Computed values

anatase TiO2 in I41/amd, interstitial N
functional: r2SCAN with HSE06 band edges
emission width at 300 K (hole capture at charge -1): 0.66 eV

CsHoCdTe₃ in Cmcm, Te monovacancy, site 8f at 0 0.38 0.54
functional: r2SCAN+rVV10 with HSE06 band edges
remark: further charges may be stable
emission width at 300 K (electron capture at charge +1): 0.43 eV